DFT results

Formula  Space group  Case  Method  Result
Sc3As2Se  P-3m1  +0.5% uniaxial strain along [11-20]  r2SCAN meta-GGA  density of states within about 0.2 eV of the Fermi level 0.284 states/eV per atom; energy relative to the unstrained cell 0.189 meV/atom; uniaxial stress, positive in tension 0.682 GPa
SnAuMn2S4  I-42m  -  r2SCAN meta-GGA  density of states within about 0.2 eV of the Fermi level 0.570 states/eV per atom; largest spin moment on one atom 4.050 μB
Co2Mg4YSr  Amm2  -  DFT (PBEsol)  density of states within about 0.2 eV of the Fermi level 0.815 states/eV per atom
Mo2Co  I4/mcm  -0.75% uniaxial strain along [110]  BLYP  density of states within about 0.2 eV of the Fermi level 1.116 states/eV per atom
AlRe2V3  P4/mmm  keeping the V3Ta2Al lattice  SOGGA  density of states within about 0.2 eV of the Fermi level 1.011 states/eV per atom; spin polarisation near the Fermi level 19.38 %; largest spin moment on one atom 0.369 μB
La2P  I4/mmm  -1.5% (001) biaxial strain  r2SCAN meta-GGA  density of states within about 0.2 eV of the Fermi level 1.165 states/eV per atom; energy relative to the unstrained cell 5.063 meV/atom; mean in-plane stress, positive in tension -1.973 GPa
PtCa2  Fm-3m  -  r2SCAN meta-GGA  density of states within about 0.2 eV of the Fermi level 0.233 states/eV per atom; mean Fermi velocity 4.837 10⁵ m/s
Pt4YCa3  I4/mmm  under uniaxial strain of -1.5% in the [001] direction  r2SCAN meta-GGA  density of states within about 0.2 eV of the Fermi level 0.299 states/eV per atom; energy relative to the unstrained cell 1.269 meV/atom; uniaxial stress, positive in tension -1.279 GPa